compound & symmetry & system & method & result \\
\hline
Nb2S7SeW2 & P3m1, trigonal & +5.4% shear strain between [1-100] and [0001] & r2SCAN+D3(BJ) & mean nearest-neighbour (NN) spacing 2.445 Å; minimum distance from Se to its nearest neighbors 2.570 Å; largest Se–ligand distance in the first coordination shell 2.574 Å \\
Sr2SnSb2 & Cmc21 & on the lattice of Sr2ZnSb2 & GGA-PBEsol & mean nearest-neighbour (NN) spacing 3.070 Å; mean distance between the tin site and the 4 closest atoms 3.087 Å \\
Ta2Zn & Fmmm & +2% uniaxial strain along [010], other dimensions held & r²SCAN & mean nearest-neighbour (NN) spacing 2.793 Å; minimum distance from Ta to its nearest neighbors 2.793 Å; largest Ta–ligand distance in the first coordination shell 3.564 Å \\
HfWO5 & Cm & on the lattice of TiWO5 & r²SCAN & mean nearest-neighbour (NN) spacing 1.854 Å; mean distance between the Hf site and its first-shell neighbors 1.919 Å \\